Simulation summary

Formula; System; Functional; Remark; Result
β-Si₃N₄(0001) with respective NH₂ and NH surface densities of 6.0 and 6.0 nm⁻²; "reaction Si-N-H* + Si2Cl6 → Si-N-Si(SiCl3)Cl2* + HCl (next cycle's ligand exchange; following N-H* + SiCl4 → N-SiCl3* + HCl and then N-SiCl3* + NH3 → N-SiCl2(NH2)* + HCl and then N-SiCl2(NH2)* + NH3 → N-SiCl(NH2)2* + HCl and then N-SiCl(NH2)2* + NH3 → N-Si(NH2)3* + HCl; the grafted Si is bonded to one NH of the surface; SiCl3 = trichlorosilyl), calculated in a cell of 1.50 square nanometers"; HSE06-D3(BJ)//r²SCAN+rVV10 with a ωB97M-V cluster correction; r2SCAN+rVV10 missed its lab check on barriers; "activation barrier (from the adsorbed state) 0.47 eV; transition-state energy (relative to the separated reactants) -0.66 eV; reverse barrier (from the adsorbed products) 0.16 eV; overall barrier (largest rise from any state to a later one, desorption included) 0.64 eV"
GaF₃ (011̄2) facet at its site of sixfold coordination; ligand transfer F* + SiHCl(CH3)2 → Cl* + SiHF(CH3)2, which hands Cl to a top Ga atom (originally bonded to 6 F), simulation cell with a 2.01 nm² cross-section parallel to the surface; ωB97M-V//r²SCAN+rVV10; "r2SCAN+rVV10 missed its lab check on barriers; a lower path may exist"; "activation barrier (from the adsorbed state) 0.84 eV; transition-state energy (relative to the separated reactants) -0.27 eV; reverse barrier (from the adsorbed products) 1.70 eV"
otherwise clean Si(001)-(2×1); reaction I* + H* → HI(g) (recombinative desorption) at neighbouring atoms of two dimers in one row (Si-I and Ge-H), calculated in a cell of 2.36 square nanometers; HSE06-D3(BJ)//r²SCAN+rVV10; "r2SCAN+rVV10 missed its lab check on barriers; a state with two lone dangling bonds may have a lower, spin-polarized form; no saddle was found"; activation barrier 2.51 eV
α-cristobalite SiO2(101) with 4.9 single silanols per nm²; reaction O-H* + Ti(C5Me5)(OMe)3 → O-Ti(C5Me5)(OMe)2* + MeOH (first ligand exchange), 1.63 nm² cell; RPBE//r²SCAN+rVV10; r2SCAN+rVV10 missed its lab check on barriers; "activation barrier (from the adsorbed state) 0.84 eV; transition-state energy (relative to the separated reactants) 0.94 eV; reverse barrier (from the adsorbed products) 0.39 eV; overall barrier (largest rise from any state to a later one, desorption included) 0.94 eV"
clean Ge(001)-2×1; reaction GeH3CH3(g) → GeH2CH3* + H* (dissociative adsorption) at neighbouring atoms of two dimers in one row (bare Ge and bare Ge), 2.56 nm² cell; HSE06-D3(BJ)//r²SCAN+rVV10; r2SCAN+rVV10 missed its lab check on barriers; "activation barrier (from the adsorbed state) 0.80 eV; transition-state energy (relative to the separated reactants) 0.12 eV; reverse barrier 1.71 eV; overall barrier (largest rise from any state to a later one) 0.80 eV"
zinc blende ZnS(110), unpassivated; etch step CH3Cl(g) → CH3 (on 1 S) + Cl (on 1 Zn) (CH3Cl breaking its C-Cl bond), simulation cell with a 1.22 nm² cross-section parallel to the surface; rev-vdW-DF2//r²SCAN+rVV10; not checked against measurements; "activation barrier (from the adsorbed state) 0.94 eV; transition-state energy (relative to the separated reactants) 0.45 eV; reverse barrier 0.96 eV; overall barrier (largest rise from any state to a later one) 0.94 eV"
amorphous HfSiO4; reaction Hf-O + CH3OH → Hf-OCH3 + H-O of one molecule with one Hf-O bond, at one 2.19 Å bond picked as typical, with the attacked Hf bonded to 7 O, and the leaving O to 1 Si and 2 Hf at angles of 87° and 136° to the bond; PBE0-D3(BJ) on r²SCAN+rVV10 geometries; "barely checked against measurements; a learned potential made the glass; other bonds change too; probably about 0.2 eV too low, to judge by coupled cluster on molecules; the search is unsure in glasses with a metal; includes the molecule's move from another atom, where it may react more easily; the attacked bond doesn't fully break"; activation barrier (from the molecule's lowest state beside the bond) 3.07 eV
β-ZrF₄ (1̄11) surface; ligand transfer F* + Zn(C2H5)2 → C2H5* + ZnF(C2H5), which hands C2H5 to a top Zr atom (originally bonded to 6 F), simulation cell with a 1.80 nm² cross-section parallel to the surface; RPBE//r²SCAN+rVV10; "r2SCAN+rVV10 missed its lab check on barriers; a lower path may exist"; "activation barrier (from the adsorbed state) 0.83 eV; transition-state energy (relative to the separated reactants) 1.25 eV; reverse barrier (from the adsorbed products) 0.10 eV"
clean AlN(10-10); "reaction AsH3(g) → AsH2* + H* (dissociative adsorption; AsH2 goes to the Al atom and H to the N atom) at two bonded surface atoms (bare Al and bare N), 1.23 nm² cell"; rev-vdW-DF2//r²SCAN+rVV10; r2SCAN+rVV10 missed its lab check on barriers; "activation barrier (from the adsorbed state) 0.78 eV; transition-state energy (relative to the separated reactants) -0.09 eV; reverse barrier 1.97 eV"
amorphous silicon oxycarbide with 9% C and no H (modelled as Si42C10O64); reaction Si-O + CH3OH → Si-OCH3 + H-O of one molecule with one Si-O bond, at the bond with the lowest transition state found; PBE0-D3(BJ) on r²SCAN+rVV10 geometries; "barely checked against measurements; the glass is a bond-switching model; probably about 0.2 eV too low, to judge by coupled cluster on molecules; includes the molecule's move from another atom, where it may react more easily"; activation barrier (from the molecule's lowest state beside the bond) 0.59 eV
(OH + H)/Si(100)-(2×1) at one pair per dimer with all OH along the same edge of the row; "reaction O-H* + O-GaMe2* → (O)2GaMe* + CH4 (later ligand exchange; following O-H* + GaMe3 → O-GaMe2* + CH4; the grafted Ga is bonded to one O and one OH of the surface), calculated in a cell of 1.18 square nanometers"; HSE06-D3(BJ)//r²SCAN+rVV10; r2SCAN+rVV10 missed its lab check on barriers; "activation barrier 1.13 eV; reverse barrier (from the adsorbed products) 1.41 eV"
bare wurtzite ZnO(10-10); "etch step (*Cl)2(*O)2(*OH)Zn → the surface without it + ZnCl2(g) (ZnCl2 leaving; once the site has reacted with 2 HCl), 1.34 nm² cell"; r²SCAN+rVV10; "not checked against measurements; a higher saddle may lie on the way; the products lie above the transition state; the saddle covers only part of the step; the saddle may be that of another motion"; "activation barrier 1.30 eV; overall barrier (largest rise from any state to a later one, desorption included) 3.37 eV"
amorphous La2Si2O7; reaction Si-O + CH3OH → Si-OCH3 + H-O of one molecule with one Si-O bond, at one 1.62 Å bond picked for a low transition state, with the attacked Si bonded to 4 O, and the leaving O to 1 Si and 2 La at angles of 85° and 125° to the bond; r²SCAN on r²SCAN+rVV10 geometries; "barely checked against measurements; a learned potential made the glass; other bonds change too; probably about 0.2 eV too low, to judge by coupled cluster on molecules; the search is unsure in glasses with a metal; includes the molecule's move from another atom, where it may react more easily"; activation barrier (from the molecule's lowest state beside the bond) 1.03 eV
monolayer MoS2, with one top S in 16 missing; reaction AlMe3 → AlMe2* + Me* (dissociative adsorption), cell cross-section 1.40 nm² parallel to the surface; HSE06-D3(BJ)//r²SCAN+rVV10; "r2SCAN+rVV10 missed its lab check on barriers; a spin crossing wasn't calculated; a structure isn't fully relaxed; its electronic state is in doubt; the path was followed in a higher electronic state"; "activation barrier (largest rise from a minimum to a saddle) 0.95 eV; transition-state energy (relative to the separated reactants) 0.05 eV; reverse barrier (largest rise from a minimum to a saddle) 0.20 eV; overall barrier (largest rise from any state to a later one) 0.95 eV"
hydroxylated hexagonal La₂O₃(0001) (10.0 OH nm⁻²); "reaction O-AlMe(OiPr)* + H2O → O-Al(OH)(OiPr)* + CH4 (co-reactant's ligand exchange; following O-H* + AlMe2(OiPr) → O-AlMe(OiPr)* + CH4; the grafted Al is bonded to one O and one OH of the surface), cell cross-section 1.20 nm² parallel to the surface"; rev-vdW-DF2//r²SCAN+rVV10; r2SCAN+rVV10 missed its lab check on barriers; "activation barrier (from the adsorbed state) 1.12 eV; transition-state energy (relative to the separated reactants) 0.43 eV; reverse barrier (from the adsorbed products) 2.16 eV"
hydroxylated monoclinic HfO₂(1̄11) with 2.3 terminal and 2.3 bridging OH/nm²; "reaction O-H* + Cu(hfac)(vtms) → O-Cu(vtms)* + Hhfac (first ligand exchange; vtms = vinyltrimethylsilane), cell cross-section 1.31 nm² parallel to the surface"; rev-vdW-DF2//r²SCAN+rVV10; "r2SCAN+rVV10 missed its lab check on barriers; a higher saddle may lie on the way; a lower path may exist; other bonds change too"; activation barrier (from the adsorbed state) 1.77 eV
amorphous Nb₂O₅ network; reaction Nb-O + H2S → Nb-SH + H-O of one molecule with one Nb-O bond, one typical bond, r = 2.01 Å, θ(Nb–O–Nb) = 141°, nearest neighbors of attacked Nb: 5 O, of leaving O: 2 Nb; r²SCAN+rVV10; "barely checked against measurements; a learned potential made the glass; other bonds change too; probably about 0.2 eV too low, to judge by coupled cluster on molecules; the search is unsure in glasses with a metal; includes the molecule's move from another atom, where it may react more easily; the attacked bond doesn't fully break"; activation barrier (from the molecule's lowest state beside the bond) 1.03 eV
amorphous Y2Si2O7; reaction Si-O + NH3 → Si-NH2 + H-O of one molecule with one Si-O bond, mean over 3 typical bonds; rev-vdW-DF2 on r²SCAN+rVV10 geometries; "barely checked against measurements; a learned potential made the glass; probably about 0.2 eV too low, to judge by coupled cluster on molecules; the search is unsure in glasses with a metal; at some sites a higher saddle may lie on the way; at some sites it includes the molecule's move from another atom, where it may react more easily; at some sites the H passes by way of another atom"; activation barrier (from the molecule's lowest state beside the bond) 0.94 eV
F-terminated diamond(111) with a single F on every uppermost C atom; etch step (*C)3CF + HF(g) → (*C)2CF2 + *CH (HF breaking the C-C back bond), computational cell spanning 0.88 nm² in the surface plane; HSE06-D3(BJ)//r²SCAN+rVV10 with a ωB97M-V cluster correction; r2SCAN+rVV10 missed its lab check on barriers; "activation barrier (from the adsorbed state) 10.50 eV; transition-state energy (relative to the separated reactants) 10.43 eV; reverse barrier 2.23 eV; overall barrier (largest rise from any state to a later one) 10.50 eV"
hydroxylated β-Ga2O3(010), with 5.8 terminal OH and 5.8 bridging OH per nm²; "reaction O-GaEt2* + N2O → O-GaEt(OEt)* + N2 (oxidant's insertion; following O-H* + GaEt3 → O-GaEt2* + C2H6; the grafted Ga is bonded to one O and one OH of the surface), 1.37 nm² cell"; HSE06-D3(BJ)//r²SCAN+rVV10; not checked against measurements; "activation barrier (from the adsorbed state) 2.35 eV; transition-state energy (relative to the separated reactants) 2.04 eV; reverse barrier (from the adsorbed products) 5.51 eV; overall barrier (largest rise from any state to a later one, desorption included) 2.35 eV"
OH-terminated anatase TiO₂(001) with 4.7 terminal OH groups per nm²; "reaction O-H* + O-TiI3* → (O)2TiI2* + HI (later ligand exchange; following O-H* + TiI4 → O-TiI3* + HI; the grafted Ti is bonded to one O and one OH of the surface), cell cross-section 1.28 nm² parallel to the surface"; RPBE//r²SCAN+rVV10; r2SCAN+rVV10 missed its lab check on barriers; "activation barrier 0.24 eV; reverse barrier (from the adsorbed products) 0.38 eV; overall barrier (largest rise from any state to a later one, desorption included) 0.24 eV"
hydroxylated bixbyite In₂O₃(111) surface with a bridging OH density of 3.4 nm⁻²; "reaction O-InMe(dmp)* + H2O → O-In(OH)(dmp)* + CH4 (co-reactant's ligand exchange; following O-H* + InMe2(dmp) → O-InMe(dmp)* + CH4; the grafted In is bonded to one O and one OH of the surface; dmp = 3-dimethylaminopropyl), cell cross-section 1.78 nm² parallel to the surface"; HSE06-D3(BJ)//r²SCAN+rVV10; "r2SCAN+rVV10 missed its lab check on barriers; a higher saddle may lie on the way; the barrier may be largely the molecule's release from another site; the saddle covers only part of the step"; "activation barrier (from the adsorbed state) 1.56 eV; transition-state energy (relative to the separated reactants) 0.48 eV; reverse barrier (from the adsorbed products) 1.25 eV"
bare cubic TaN(100), distorted; reaction MoO2Cl2 → MoO2Cl* + Cl* (dissociative adsorption), cell cross-section 1.54 nm² parallel to the surface; rev-vdW-DF2//r²SCAN+rVV10; "r2SCAN+rVV10 missed its lab check on barriers; its electronic state is in doubt; other bonds change too; the ideal slab's distortion is peculiar to this cell; the saddle may be that of another motion"; "activation barrier (from the adsorbed state) 0.94 eV; transition-state energy (relative to the separated reactants) -4.88 eV; reverse barrier 0.02 eV"
α-Al₂O₃(0001) hydroxylated to 15.3 bridging OH/nm²; reaction O-H* + As(NMe2)3 → O-As(NMe2)2* + HNMe2 (first ligand exchange), calculated in a cell of 1.37 square nanometers; RPBE//r²SCAN+rVV10; r2SCAN+rVV10 missed its lab check on barriers; "activation barrier (from the adsorbed state) 1.52 eV; transition-state energy (relative to the separated reactants) 2.09 eV; reverse barrier (from the adsorbed products) -0.05 eV"